DFT results

When monoclinic C4H10N2S [P2_1/c] is calculated with r²SCAN+rVV10, the density is 1.26 g/cm³, the energy above competing phases is 94 meV/atom and the cohesive energy is 4.12 eV/atom.

When Bi2Ta6O19 [P63/mcm] is calculated with r2SCAN, the density is 8.65 g/cm³, the energy above competing phases is 37 meV/atom, the cohesive energy is 6.59 eV/atom and the states at Fermi level is 0.01 per eV per atom.

When trigonal Be35MoO36 [P3m1] is calculated with r2SCAN, the density is 3.23 g/cm³, the energy above competing phases is 101 meV/atom and the cohesive energy is 6.18 eV/atom.

We ran r²SCAN+rVV10 on monoclinic MgZn2Se3 [Cc] and found that its density is 4.60 g/cm³, its energy above competing phases is 20 meV/atom and its cohesive energy is 3.24 eV/atom.

When triclinic Cd3Re(H2PO3)8·4H2O [P1] is calculated with r2SCAN, the density is 3.15 g/cm³, the energy above competing phases is 98 meV/atom and the cohesive energy is 4.07 eV/atom.

We ran r²SCAN+rVV10 on triclinic Ho10SbTe11 [P-1] (nonmagnetic calculation) and found that its density is 7.88 g/cm³ and its states at Fermi level is 0.332 per eV per atom.

When tetragonal MgZrBi [P4/nmm] is calculated with r2SCAN, the density is 7.35 g/cm³, the energy above competing phases is -97 meV/atom, the cohesive energy is 3.67 eV/atom and the states at Fermi level is 0.24 per eV per atom.

We ran r2SCAN on rhombohedral NaInO2 [R-3m] and found that its density is 5.70 g/cm³, its energy above competing phases is -171 meV/atom and its cohesive energy is 4.17 eV/atom.